First-principles data

[r2SCAN] orthorhombic Au2Gd [Fddd]: volume per atom = 21.9 A^3/atom
[r2SCAN] monoclinic BeH5B [C2]: volume per atom = 8.6 A^3/atom